DFT results

## elemental silicon, gold at a substitutional site neighboring chromium at an interstitial site
HSE06 results
remark: shallow levels aren't counted
highest stable charge state: 1 e
most negative thermodynamically stable charge state: -1 e